Computed values

Formula & Symmetry & Method & Remark & Magnetization M [μB/atom] \\
\hline
orthorhombic Zr$_{4}$Ge$_{2}$Bi & Cmce & r2SCAN & - & 0.0 \\
trigonal Ac$_{2}$MgSiN$_{4}$ & P3$_{1}$21 & r2SCAN+rVV10 & - & 0.0 \\
orthorhombic Sm$_{2}$HfN$_{3}$ & Immm & r2SCAN & 4f moments left out & 0.0 \\
ScZr2Pt2 & I4/mmm & PBEsol & - & 0.0 \\
tetragonal lithium perrhenate & P4$_{2}$/nmc & r2SCAN & - & 0.0 \\
cubic Bi$_{2}$ZnS$_{4}$ & Fd-3m & r2SCAN & - & 0.0 \\
CaMn2Si4O12 & P-1 & r2SCAN+U+rVV10 & - & 0.0 \\
orthorhombic CuHg$_{2}$Te$_{2}$I & Cmc2$_{1}$ & r2SCAN+rVV10 & - & 0.0 \\
tetragonal NaLa$_{2}$CoZnB & P4/nmm & r2SCAN+rVV10 & - & 0.0 \\
ZrIn2SiTe & P4/nmm & r2SCAN+rVV10 & - & 0.0 \\
orthorhombic HfSiAs & Pnma & r2SCAN & - & 0.0 \\
tetragonal KCuP$_{2}$S$_{6}$ & I4/mcm & r2SCAN & - & 0.0 \\
orthorhombic Zn$_{29}$In$_{2}$O$_{32}$ & Amm2 & r2SCAN & - & 0.0 \\
tetragonal AgCu$_{2}$SbTe$_{4}$ & I-42m & r2SCAN+rVV10 & - & 0.0 \\
ZnMnO3 & R-3 & r2SCAN & the magnetic order is undecided & 0.6 \\
trigonal CsTlBaPt$_{2}$Ir$_{4}$B$_{7}$N$_{7}$Te$_{12}$ & P3 & r2SCAN+rVV10 & - & 0.0 \\
Ba6Bi3O & Cmc21 & r2SCAN+rVV10 & the magnetic order is undecided & 0.1 \\
monoclinic Mg$_{5}$HfNb$_{5}$BO$_{21}$ & Cc & r2SCANh & - & 0.0 \\
cubic MnHf$_{2}$N$_{4}$ & Fd-3m & r2SCAN & - & 0.4 \\
orthorhombic Ag$_{3}$TaTe$_{3}$Se & Cmc2$_{1}$ & r2SCAN & - & 0.0 \\
triclinic Sr$_{4}$AgScTe$_{2}$O$_{12}$ & P-1 & r2SCAN & - & 0.0 \\
YWB4 & Pbam & HSEsol & - & 0.0 \\
monoclinic Pd$_{5}$CuAu$_{3}$In & C2/m & r2SCAN & - & 0.0 \\
tetragonal Ba$_{2}$CaLaRu$_{2}$Ta$_{2}$O$_{12}$ & P4$_{2}$/nnm & r2SCAN & the magnetic order is undecided & 0.1 \\